Crystal, Symmetry, Case, Method, Result
Ta2Nb2CN3, "P-3m1, #164", "O(N) defect (next to 6 Ta), dopant: O, 16.7%", r²SCAN+SOC, D(E) averaged from about 0.4 eV below to about 0.4 eV above E_F 0.373 states/eV per atom
Nb2C, "P-3m1, #164", "O(C) defect, substitution level 1/9", DFT (PBEsol), D(E) averaged from about 0.4 eV below to about 0.4 eV above E_F 0.468 states/eV per atom
BaNi2Si, P63/mmc, -, LAK, D(E) averaged from about 0.4 eV below to about 0.4 eV above E_F 0.643 states/eV per atom
Hf3S4Te2, C2/m, "Nb substituting for Hf (5-fold site), 1 in 9", rVV10, D(E) averaged from about 0.4 eV below to about 0.4 eV above E_F 0.295 states/eV per atom
Pd2AuSn, "P4/mmm, #123", -, BEEF-vdW, D(E) averaged from about 0.4 eV below to about 0.4 eV above E_F 0.496 states/eV per atom
Sc4RuPd3, P4/mmm, "Fe substituting for Ru, 1 in 4", DFT (PBEsol), D(E) averaged from about 0.4 eV below to about 0.4 eV above E_F 0.561 states/eV per atom
hcp Al, "P6_3/mmc, #194", "Ge(Al) defect, dopant: Ge, 2.08%", DFT (r2SCAN), D(E) averaged from about 0.4 eV below to about 0.4 eV above E_F 0.403 states/eV per atom
ZrRh2Cu, "Fm-3m, #225", -, DFT (PBEsol), D(E) averaged from about 0.4 eV below to about 0.4 eV above E_F 0.725 states/eV per atom
alpha-MoB2, -, "Zr(Mo) defect, substitution level 1/18", DFT-LDA, D(E) averaged from about 0.4 eV below to about 0.4 eV above E_F 0.479 states/eV per atom
Ta2N, P-31m, "Bi substituting for Ta, 1 in 18", optB86b-vdW, D(E) averaged from about 0.4 eV below to about 0.4 eV above E_F 0.408 states/eV per atom
Y2IrNiAl, Imm2, -, HSE12s, D(E) averaged from about 0.4 eV below to about 0.4 eV above E_F 0.552 states/eV per atom
Ni3Cu, "Pmm2, #25", "Pt(Ni) defect (site 1 of 3), substitution level 1/24", DFT (r2SCAN), D(E) averaged from about 0.4 eV below to about 0.4 eV above E_F 1.072 states/eV per atom; spin polarisation near the Fermi level -69.16 %; net spin magnetic moment per cell 14.91 μ_B; largest local magnetic moment (spin contribution) 0.739 μ_B